Calculated properties

We ran r2SCAN on an H atom (neighbours Zn at 1.69 Å (which has 3 O), Zn at 1.76 Å (3 O); nearest O at 2.71 and 2.80 Å) at an O vacancy holding two H (charge +2; as one H on metal and a hydroxyl; the missing O was bonded to 2 In and 2 Zn; nearest metals Zn at 1.9 Å, Zn at 1.9 Å, In at 2.6 Å, In at 2.9 Å and Zn at 3.3 Å) in amorphous In-Zn oxide (In:Zn = 1:5) (remark: such values missed their lab check, which had only other elements; a learned potential made the glass) and found that its quadrupole coupling C_Q of ²H is 0.054 MHz and its field-gradient asymmetry η is 0.22.
When the uncharged aqueous species [WO(H3SiO4)(OH)2(H2O)2] (distorted octahedral, doublet, ligand bound by 1 O, protonated at O ×3; ligand, in any protonation state: silicate) is calculated with ωB97M-V/SMD//B3LYP-D4 with no outer waters, the intrinsic atomic orbital charge on W is 1.90 e, the intrinsic atomic orbital charge on the H3SiO4 ligand is -0.49 e, the mean intrinsic atomic orbital charge per hydroxide ligand is -0.48 e, the mean intrinsic atomic orbital charge per water ligand is 0.12 e, the intrinsic atomic orbital charge on the oxo ligand is -0.70 e and the intrinsic atomic orbital charge on the most positive H is 0.441 e.
When gaseous OF (name: oxygen monofluoride) is calculated with binary-encounter-Bethe (BEB) theory on G0W0 levels//ωB97X-D3(BJ) (remark: not checked against measurements), the total electron-impact ionization cross section at 15 eV is 0.0611 Å², the total electron-impact ionization cross section at 20 eV is 0.349 Å², the total electron-impact ionization cross section at 30 eV is 1.17 Å², the total electron-impact ionization cross section at 50 eV is 2.14 Å², the total electron-impact ionization cross section at 70 eV is 2.57 Å² and the total electron-impact ionization cross section at 100 eV is 2.78 Å².
We ran ωB97X-D3(BJ) on the TS of the protolysis SiBr3OH(g) + H2O(g) → SiBr2(OH)2(g) + HBr(g) (on the singlet potential energy surface) and found that its magnitude of the imaginary frequency is 158 cm-1 and its total Hirshfeld charge on the first reactant's atoms is -0.26 e.
When Ce-substituted α-Ga2O3 (R-3c) ([Ce] = 1.3×10²¹ cm⁻³, 3.12% of Ga sites) (periodic charge-neutral doping, pristine r2SCAN lattice constants, SOC not included) is calculated with TASK on r2SCAN geometries (remark: not checked against measurements; dopant states pin the Fermi level, so the carrier count is an estimate), the mean energy of the minority-spin Ce f level in the conduction band (above the valence band edge) is 6.91 eV, the bottom of the minority-spin Ce f level in the conduction band (above the valence band edge) is 6.65 eV, the top of the minority-spin Ce f level in the conduction band (above the valence band edge) is 7.43 eV, the filling of the minority-spin Ce f level in the conduction band is 0.0 % and the share on Ce of the minority-spin Ce f level in the conduction band is 88 %.
We ran PBEsol on a triangular 10-atom Ir island on the (111) surface of cubic Ir (Fm-3m) (6×6 cell, unreconstructed, 1 ML high in bulk stacking, all edges A steps (square microfacets)) and found that its lowering of its energy by relaxation is 1.28 eV, its mean bond length within the island is 2.610 Å and its mean height above the clean terrace is 2.12 Å.
We ran r2SCAN on the Si_Zr-Si_Zr associate in monoclinic ZrO2 (charge 0, C1 symmetry, local vibrational mode: the 2nd highest of 3) (remark: its lab check passed, but had no case like this) and found that its isotope shift of the harmonic wavenumber (³⁰Si in place of ²⁸Si at both of the defect's Si) is -11.0 cm-1.
When dissolved Rh in cubic NiSi2 (Fm-3m) (chemical-potential range limited by precipitation of the pure elements or by vacancies forming spontaneously, without other compounds as competing phases) is calculated with PBEsol on r2SCAN geometries (remark: not checked against measurements), the equilibrium activation energy of diffusion as an interstitial, from its most stable site (Ni-rich) is 4.34 eV and the equilibrium activation energy of diffusion as an interstitial, from its most stable site (Si-rich) is 4.66 eV.
We ran RPBE//rev-vdW-DF2 on bond cleavage in Si2H6* to yield SiH3SiH2* and H* on Mo(110) with an acetylacetonate adlayer of 2.3 ligands nm⁻² (1.75 nm² cell, acac: acetylacetonate) (remark: an adsorbed state may be short-lived; the layer has a lower arrangement that the search missed; further bonds break past the saddle) and found that its reverse activation barrier from the separately adsorbed products is 1.29 eV.
We ran r2SCAN on cubic NaCl (Fm-3m) ((001)[110] shear loading, all other σ_ij = 0) (remark: not checked against measurements) and found that its engineering shear strain at the peak stress is 31.5 %.
When anatase TiO2 (I41/amd) doped with H on 1.56% of the O sites (9.1×10²⁰ cm⁻³) (periodic charge-neutral doping, pristine r2SCAN lattice constants, SOC not included) is calculated with LAK on r2SCAN geometries (remark: the same calculation in HSE06 missed its lab check), the optical effective mass along c (undoped host with as many electrons in rigid bands) is 6.08 m_e and the optical effective mass perpendicular to c (undoped host with as many electrons in rigid bands) is 0.635 m_e.
When an O atom (bonded to 4 Zn; 3.46 Å from the defect) at an O vacancy (charge +2; the missing O was bonded to 4 Zn; nearest metals Zn at 1.6 Å, Zn at 1.9 Å, Zn at 2.2 Å, Zn at 2.5 Å and Zn at 3.1 Å) in amorphous Ga-Zn oxide (Ga:Zn = 1:5) is calculated with r2SCAN (remark: such values missed their lab check; a learned potential made the glass; includes a lasting rearrangement of the glass), the quadrupole coupling C_Q of ¹⁷O is -2.17 MHz and the field-gradient asymmetry η is 0.75.
We ran r2SCAN-D4//ωB97X-D3(BJ) on the gas-phase dissociation VCl3(NHtBu) → VCl2(NHtBu) + Cl (remark: not checked against measurements) and found that its bond dissociation energy at 0 K is 3.75 eV.
When the Cl_Se-Cl_Se associate in 2H-WSe2 (2H polytype, at the measured lattice, charge -1, C2v but nearly D3h symmetry, local vibrational mode: the only one, in a phonon gap) is calculated with r2SCAN, the share of the mode's kinetic energy (on one of the defect's two Cl) is 0.24, the share of the mode's kinetic energy (on the other of the defect's two Cl) is 0.23 and the angle of the motion from the c axis (for one of the defect's two Cl) is 85 degrees.
We ran r2SCAN on a Zn atom (bonded to 4 O; 3.23 Å from the defect) at interstitial H (charge +1; as a hydroxyl; nearest metals In at 2.6 Å, In at 2.6 Å, In at 2.6 Å, Ga at 2.7 Å and In at 2.8 Å) in amorphous indium gallium zinc oxide with an atomic ratio of In:Ga:Zn = 3:1:1 (remark: not checked against measurements; a learned potential made the glass; includes a lasting rearrangement of the glass; without the cell's charged background, about 0.2 eV higher per unit of positive charge; with the core hole its sign may differ) and found that its initial-state Zn 1s binding-energy shift (relative to its element's mean in the defect-free film) is -0.51 eV and its initial-state Zn 1s binding-energy shift (relative to the same atom without the defect) is -0.02 eV.
When F⁻-induced Si–Ge bond scission in the SiGe model cluster SiH2(GeH3)-GeH3 in water (2 additional explicit water molecules, 1 M etchant, associative pathway, not the lowest path found) is calculated with ωB97M-V/SMD//B3LYP-D4 (remark: this method missed its lab check; rough, as a constrained structure stands in for a saddle; ωB97M-V's barriers for Ge and SiGe are far above those from measured etch rates), the Gibbs energy barrier at 25 °C (largest rise from the reactants or any minimum reached first) is 65.2 kJ/mol.
We ran HSE06 on r2SCAN+rVV10 geometries on 2H-MoTe2 (P63/mmc) with O on 6.25% of the Te sites (1.6×10²¹ cm⁻³) (bulk layered crystal, periodic array of neutral dopants, at the undoped r2SCAN+rVV10 lattice, no spin-orbit coupling) (remark: not checked against measurements) and found that its shift of the valence band edge on doping (aligned at the host's cores) is 0.326 eV, its spectral weight kept by the valence band edge is 62 %, its share of the valence band edge on O is 11 %, its shift of the conduction band edge on doping (aligned at the host's cores) is 0.133 eV, its spectral weight kept by the conduction band edge is 70 % and its share of the conduction band edge on O is 0.7 %.
When the gas-phase formation of Pt(CH3)Cl(CO)2 and Ga(CH3)2Cl from PtCl2(CO)2 and Ga(CH3)3 via ligand exchange is calculated with PW6B95-D3(BJ)//ωB97X-D3(BJ) (remark: not checked against measurements), the reaction enthalpy at 298 K is -86.4 kJ/mol.
When the gas-phase reaction Ru(C2H5)Cp(CO)2 + Si(O)(OSiH3)2 → Ru(OSi(OSiH3)2(CH2CH3))Cp(CO)2 (second reactant: a molecular model of a silanone, which is an Si=O; surface modeled: silica) is calculated with ωB97X-D3(BJ), the transition-state entropy at 298 K and 1 bar (relative to the separated reactants, singlet path, step 2 of 2) is -199.6 J/(mol K) and the zero-point contribution to the transition-state enthalpy (relative to the separated reactants, singlet path, step 2 of 2) is 2.8 kJ/mol.
When dissolved Sb in cubic NiAl (Pm-3m) (chemical-potential range limited by precipitation of the pure elements or by vacancies forming spontaneously, without other compounds as competing phases) is calculated with r2SCAN (remark: this method missed its lab check; may not be converged with the cell's size; this route is in doubt), the equilibrium activation energy of diffusion by Ni vacancies, from its most stable site (Ni-rich) is 6.33 eV and the equilibrium activation energy of diffusion by Ni vacancies, from its most stable site (Al-rich) is 3.16 eV.
When the point defect Rh_Sn in rutile SnO2 (P42/mnm) (charge 0, spin 1/2, about D2h symmetry, nucleus: Sn with 6 O at 2.06 to 2.07 Å, 5.87 Å from the atom with the most spin, mean of 4 alike) is calculated with DD-PBE0 on HSE06 geometries, the net spin on the atom (in its Voronoi cell) is 0.000 electrons.
When the point defect W_Al in cubic ordered Ga0.25Al0.75P (P-43m) (ordered alloy, under the most favorable growth conditions for the defect, Δμ_W = -0.43 eV and Δμ_Al = -1.08 eV relative to the elemental phases) is calculated with r2SCAN with HSE06 band edges (remark: not checked against measurements), the formation energy with Fermi level at valence band top (charge +2) is 1.49 eV, the formation energy with Fermi level at valence band top (charge +1) is 1.62 eV, the formation energy with Fermi level at valence band top (charge 0) is 3.08 eV, the formation energy with Fermi level at valence band top (charge -1) is 5.22 eV, the formation energy with Fermi level at valence band top (charge -2) is 8.09 eV and the formation energy with Fermi level in mid gap is 2.78 eV.
When an O atom (in C5HF6O2; bonded to C, and to In of the surface; accepting an H bond from O; one of 2 alike) of reacted hexafluoroacetylacetone (enol) (split into C5HF6O2 (on In) and H (on O)) on hydroxylated cubic bixbyite In2O3(111) (3.4 bridging OH/nm²) (θ = 0.56 nm⁻²) is calculated with HSE06 ΔSCF on r2SCAN+rVV10 geometries (remark: not checked against measurements; other products may be lower), the core-level O 1s binding-energy shift (relative to O bonded to C in gaseous Hhfac) is -2.50 eV.
We ran r2SCAN on P replacing Si at the CoSi2(111)/w-AlN(000-1) coincidence interface (Si-terminated CoSi2, N-terminated AlN) (solute coverage 1 atom per 1.10 nm², 9:13 coincidence cell, 13.9° rotation, AlN strained 0.7% and 0.7%) (remark: this method missed its lab check; an idealized interface, with no sites tried inside the AlN; the conductor would break within itself first) and found that its Rice-Wang change in the work of separation per solute atom (negative if embrittling) (solute on the CoSi2 fracture surface) is -0.73 eV and its change in the work of separation per area (solute on the CoSi2 fracture surface) is -0.11 J/m².
When Rh on Hf's site in HfZrO4 (Pc) (net spin 2 μB at charge +1 and 1 μB at charge 0) is calculated with HISS + one-dimensional multiphonon theory with HSE06 coupling (remark: the host also self-traps holes; from an extrapolated curve; near or past the s-wave limit, so it only shows fast capture; such values missed their lab check badly, and real capture can be far faster), the direct multiphonon capture cross-section at 300 K (hole capture at charge 0) is 1.6e-14 cm².
When an O atom (bonded to 4 In; 3.06 Å from the defect) at an O vacancy holding two H (charge +2; as one H on metal and a hydroxyl; the missing O was bonded to 3 In and 1 Zn; nearest metals In at 2.1 Å, In at 2.1 Å, In at 2.6 Å, Zn at 2.9 Å and In at 3.2 Å) in non-crystalline In-Zn oxide of metal composition In:Zn = 2:1 is calculated with r2SCAN (remark: not checked against measurements; a learned potential made the glass; without the cell's charged background, about 0.2 eV higher per unit of positive charge; with the core hole its sign may differ), the initial-state O 1s binding-energy shift (relative to its element's mean in the defect-free film) is 0.40 eV and the initial-state O 1s binding-energy shift (relative to the same atom without the defect) is 0.13 eV.
When the point defect Pt_i in GaAs (with 1 × 10²⁰ cm⁻³ of charge-neutral defects) is calculated with HSE06 (partly with r2SCAN force constants) + T-matrix and Boltzmann transport (remark: the same calculation in r2SCAN missed its lab check; rough, as an atom is too loosely held to be harmonic), the lattice thermal conductivity at 300 K (with only the defect's force-constant change, as if it had no mass) is 18.6 W/(m K).
We ran PBEsol on diffusion of a vacant O site along the (101) twin boundary in HfO2 of monoclinic structure (Q = 0) (remark: the same calculation in r2SCAN missed its lab check; not relaxed in its magnetic state) and found that its segregation energy from the same defect in bulk HfO2 (negative if bound) is -0.75 eV.
We ran LAK on r2SCAN geometries on bulk Si (Fd-3m) containing Mg_Si defects at a site fraction of 0.781% (3.9×10²⁰ cm⁻³) (periodic charge-neutral doping, pristine r2SCAN lattice constants, SOC not included) (remark: not checked against measurements; its carriers are neither clearly free nor bound; the valence band edge is ill-defined) and found that its theoretical mean energy of the minority-spin impurity band in the gap (above the valence band edge) is 0.41 eV, its theoretical bottom of the minority-spin impurity band in the gap (above the valence band edge) is 0.31 eV, its theoretical top of the minority-spin impurity band in the gap (above the valence band edge) is 0.52 eV, its filling of the minority-spin impurity band in the gap is 5 %, its share on Mg of the minority-spin impurity band in the gap is 6 % and its share on Mg's neighbors of the minority-spin impurity band in the gap is 37 %.
When the C_Al-Mg_Al associate in α-Al2O3 (R-3c) (lowest-energy configuration for each charge state) is calculated with DD-r2SCAN (remark: not checked against measurements), the relaxation volume (charge +1, Fermi level at the valence band top) is 6.4 Å³ and the relaxation volume (charge +1, Fermi level at the conduction band bottom) is 14.4 Å³.
When an O atom (bonded to 2 In and 2 Zn; 2.75 Å from the defect) at an O vacancy (charge +2; the missing O was bonded to 2 In, 1 Ga and 1 Zn; nearest metals Ga at 1.6 Å, Zn at 1.9 Å, In at 2.5 Å, In at 2.7 Å and In at 3.3 Å) in amorphous indium gallium zinc oxide with an atomic ratio of In:Ga:Zn = 2:1:2 is calculated with r2SCAN (remark: such values missed their lab check; a learned potential made the glass; includes a lasting rearrangement of the glass), the quadrupole coupling C_Q of ¹⁷O is -2.60 MHz and the field-gradient asymmetry η is 0.74.
We ran HSE06 on r2SCAN geometries on an O atom (bonded to 3 In; to 4 In without the defect; 2.52 Å from the defect) at interstitial H (charge -1; as H on metal; nearest metals In at 1.7 Å, In at 2.5 Å, In at 3.1 Å, In at 3.3 Å and In at 3.4 Å) in amorphous In-Zn oxide (In:Zn = 5:1) (remark: such values missed their lab check; a learned potential made the glass; usually not the lowest form at this charge; includes a lasting rearrangement of the glass) and found that its quadrupole coupling C_Q of ¹⁷O is 5.49 MHz.